Calculated properties

Within PBE+D3(BJ), BiSbSe3 (C2/m) is found to have a volume of 27.3 Å³ per atom.
Within revPBE, TaLi2SbO6 (R3) is found to have a hole effective mass (harmonic mean over directions) of 2.346 m_0.